lone Ti adatom on 1.5% biaxially compressed Au(111)
functional: r2SCAN+rVV10
remark: the adatom is metastable, as it's lower once it enters or rearranges the surface
ΔE for adatom–surface atom exchange: -1.594 eV